DFT results

When InTi3O (space group Pm-3m) is calculated with DFT (r2SCAN), the ρ_calc is 6.14 g cm⁻³, the formation energy ΔE_cp relative to the most competing phases is 52 meV per atom, the cohesive energy per atom is 5.10 eV atom⁻¹ and the density of states at the Fermi energy is 0.64 per eV per atom. We ran r2SCAN+rVV10 on the (001) surface of Sc6Ga3O2 (space group I4/mmm) and found that its surface energy γ is 1.06 J/m^2.